We ran r²SCAN+rVV10 on tris(cyclopentadienyl)lanthanum adsorbed on amorphous SiO₂ surface with an OH density of 4.1 nm⁻² (1.45 nm² supercell) (remark: one patch of a glass that a learned potential made; the slab has a lower form) and found that its closest approach of the molecule's La to any surface O atom is 2.76 Å, its relative lengthening of the molecule's most elongated La-C bond upon adsorption is 4 % and its q_Bader of the adsorbed molecule is 0.05 e.